Calculated properties

r2SCAN+rVV10 predicts that a top Ga atom (originally bonded to 3 N and 3 F) carrying 3 hfac (the surface has 3 F fewer) on 3/4-ML F-covered GaN(0001) (ML = one F per top Ga) (1.40 nm² cell) (remark: a state may be metastable; crowded by its periodic images; the polar slab has an unscreened field) has a Ga Bader charge of 2.20 e, a sum of the Bader charges of the ligands of -2.12 e, an outward atomic displacement of Ga of 2.72 Å, a shortest bond distance from the Ga atom to the surface of 1.86 Å and a CN of Ga to the surface (remaining bonds, excluding ligands) of 3.